the gas-phase dissociative ionization e⁻ + SiMe2Et → SiMeEt⁺ + CH3 + 2 e⁻ was studied in CCSD(T)//ωB97X-D3(BJ) (remark: not checked against measurements), where its 0 K thermochemical threshold energy equals 10.37 eV.
Phosphorus atoms randomly occupying iridium lattice sites in Ir [Fm-3m] (mean over directions with stationary atoms, 12.0 defects for every 100 sites of the host lattice) was studied in LDA + Kubo-Greenwood on PBEsol geometries (remark: not checked against measurements; spin-orbit coupling, which is left out, would probably raise it; many defects may have changed form on relaxing; not fully relaxed), where its residual resistivity ρ_0 equals 64.3 μΩ cm and its ρ_res/c (c = defect concentration) equals 5.3 μΩ cm per % of sites.